Simulation summary

1. RaBa2FeO5 [I4/mcm]: r2SCAN volume per atom 17.6 Å³ per atom
2. NaCoS2 [Fd-3m]: HSE06 theoretical energy gap 1.90 eV